Simulation summary

Crystal; Space group; Case; Theory; Remark; Result; observed
tetragonal thorium diantimonide (ThSb2); P4/nmm, No. 129; (100)-oriented surface, 6.5 Å slab; DFT (r2SCAN); -; "mean nearest-neighbour (NN) spacing 3.124 Å; slab thickness between the outermost nuclei 4.458 Å; shortest interatomic distance d_min 3.089 Å"; -
orthorhombic TiGeO4; Cmmm, No. 65; (100)-oriented surface, 9.6 Å slab; DFT-PBE; doubtful: it includes the strain energy of another functional's geometry; E_surf 0.6 J m⁻²; -
trigonal WMoTe4; P-3m1, No. 164; neutral vacant Te site (site 3 of 4), 36-site supercell; rev-vdW-DF2; -; "average displacement of first-nearest-neighbor atoms away from the defect site -0.234 Å; maximum host-atom displacement Δr_max 0.271 Å"; -
trigonal In2AlP3; P3m1, No. 156; (11-20)-oriented surface, 8.2 Å slab; vdW-DF-cx; -; ionisation energy 5.5 eV; -
monoclinic hafnium(IV) oxide; P21/c, No. 14; -; MACE-MPA-0 (machine-learned potential); -; heat of formation -3.7 eV per atom; formation enthalpy -1113 kJ/mol (monoclinic, 298 K)
trigonal InGa2N3; P3m1, No. 156; substitutional Ge impurity at the Ga site (site 4 of 4), 25% Ge substitution; WC; -; calculated energy gap between occupied and unoccupied states 0.000 eV; -
rhombohedral SnSb2Te4; R-3m, No. 166; two-dimensional structure, 2-layer slab; hybrid DFT (HSE06); -; ionisation energy 4.9 eV; -
trigonal Al5GaN6; P31m, No. 157; -; DFT-PBEsol; -; "C13 104.0 GPa; C33 369.1 GPa; C44 105.7 GPa; polycrystalline Poisson's ratio ν (Hill average) 0.256; Vickers hardness (empirical model) 17.64 GPa; polycrystalline P-wave velocity 9.729 km s⁻¹"; -